Calculated properties

cubic aluminum phosphide, Cr$_\text{Al}$ defect
functional: r2SCAN
Bader charge on Cr for defect charge state q = +1: 1.14 e
Bader charge on Cr for defect charge state q = 0: 1.12 e
Bader charge on Cr for defect charge state q = -1: 1.01 e

2H-WSe2 (P63/mmc), Cr on W's site
functional: r²SCAN+rVV10
Bader charge on Cr for defect charge state q = -1: 1.09 e

alpha-Ga2O3 (R-3c), interstitial Cr
functional: r2SCAN
Bader charge on Cr for defect charge state q = +6: 2.24 e
Bader charge on Cr for defect charge state q = +5: 2.16 e
Bader charge on Cr for defect charge state q = +4: 2.04 e
Bader charge on Cr for defect charge state q = +3: 1.77 e
Bader charge on Cr for defect charge state q = +2: 1.42 e

wurtzite indium nitride (P6$_3$mc), Cr$_\text{In}$ defect
functional: r2SCAN
Bader charge on Cr for defect charge state q = +3: 1.88 e
Bader charge on Cr for defect charge state q = +2: 1.82 e
Bader charge on Cr for defect charge state q = +1: 1.75 e

3C-SiC (F-43m), Cr on C's site
functional: r2SCAN
Bader charge on Cr for defect charge state q = +3: 0.63 e
Bader charge on Cr for defect charge state q = +2: 0.54 e
Bader charge on Cr for defect charge state q = +1: 0.34 e
Bader charge on Cr for defect charge state q = 0: 0.02 e

FeSi-type ruthenium monosilicide, Cr$_\text{i}$ defect
functional: r2SCAN
remark: this charge state isn't settled
Bader charge on Cr for defect charge state q = +2: 0.13 e

rhombohedral bismuth telluride (R$\bar{3}$m), Cr$_\text{i}$ defect
functional: r²SCAN+rVV10
Bader charge on Cr for defect charge state q = +3: 1.03 e
Bader charge on Cr for defect charge state q = +2: 0.96 e
Bader charge on Cr for defect charge state q = +1: 0.83 e

zinc-blende AlAs (F-43m), interstitial Cr
functional: r2SCAN
Bader charge on Cr for defect charge state q = +2: 0.84 e
Bader charge on Cr for defect charge state q = +1: 0.69 e